Computed values

Crystal & Case & Functional & Remark & QTAIM charge of the reacting Hf atom at the transition state [e] & QTAIM charge of the reacting O atom at the transition state [e] \\
\hline
amorphous HfO2 film surface with an areal OH density of 6.7/nm² & reaction C4H12NOSi* + H2 → C4H13NOSi + H* at a full inhibitor layer of bis(dimethylamino)dimethylsilane (bound by SiMe2(NMe2)2 + H* → SiC4H12N* + C2H7N; 1.7 per nm²), 1.19 nm² cell & r2SCAN+rVV10 & one patch of a glass that a learned potential made & 2.67 & -1.49 \\